Formula	Space group	Case	Functional	Unrelaxed formation energy E_f [eV]	Total moment difference (final − initial) [μ_B]
Ir2Zn11	I-43m	neutral Zn vacancy defect, 8c site (0.39, 0.39, 0.39), under Zn-rich conditions	r²SCAN	1.35	0.0